When a bilayer of ZrSSe (S-Zr-Se from the bottom) on GaSe with its upper layer shifted 7/12 of the cell's long diagonal from AbbA AcB stacking (site letters ordered from the bottom, upper-case letters for anions, strained to a shared in-plane lattice, AbbA BaC configuration at 1/3) is calculated with r2SCAN+rVV10 (remark: not checked against measurements), the energy difference from the AbbA BaC stacking order is -1.74 meV per unit cell, the interlayer distance between facing atomic planes is 3.194 Å and the electrostatic potential jump from the vacuum below to the vacuum above is -119.3 mV.